At the DFT-HSE06 level, a (112̄0)-oriented surface of trigonal Sr₆Pt₂Au (space group P3̄1m, No. 162) (3.7-Å-thick slab) shows an E_vac − E_F of 2.58 eV.
According to r2SCAN+SOC, the (010) surface of Ta3W2Mo3 (space group Immm) (11.2 Å film) has an E_vac − E_F of 4.75 eV.
At the DFT-r2SCAN level, a Va_Al[0] center in a sheet of NaAlP₂Se₆ (supercell size: 40 atoms) shows an E_vac − E_F of 6.23 eV.
According to HSE03+SOC, a (100)-oriented surface of monoclinic Pt₄CuSn (space group C2/m, No. 12) (8.8-Å-thick slab) has an E_vac − E_F of 5.06 eV.
According to DFT-PBEsol, the (001) surface of Hf2CoNi6 (space group C2/m) (17.8 Å film) has an E_vac − E_F of 5.00 eV.
At the vdW-DF-cx level, a (112̄0)-oriented surface of rhombohedral palladium monotelluride (space group R3m, No. 160) (5.5-Å-thick slab) shows an E_vac − E_F of 4.81 eV.
At the DFT-r2SCAN level, a (11-20) film of Mg2Pd3Sb (about 9 Å thick (on the ordered crystal's own axes), with Ca for the outermost Mg) shows an E_vac − E_F of 2.86 eV.
At the OFR2 level, the (10-11) surface of Sc2Hf2Co3 (space group R-3m) (11.2 Å film) shows an E_vac − E_F of 3.23 eV.
According to HSE12, a (110)-oriented surface of tetragonal PdAuIn₂ (space group P4/mmm, No. 123) (4.7-Å-thick slab) (remark: doubtful: the k-mesh, or the interpolation on it, may be too coarse) has an E_vac − E_F of 4.48 eV.
At the DFT-r2SCAN level, a (101̄0)-oriented surface of hexagonal sodium phosphide (space group P6₃/mmc, No. 194) (12.8-Å-thick slab) shows an E_vac − E_F of 2.99 eV.
At the DFT-HSE06 level, a (110)-oriented surface of fluorite-type PtSn₂ (11.4-Å-thick slab) shows an E_vac − E_F of 4.56 eV.
At the DFT-r2SCAN level, a (001)-oriented surface of tetragonal RhPt₂ (space group I4₁/amd, No. 141) (11.6-Å-thick slab) shows an E_vac − E_F of 5.48 eV.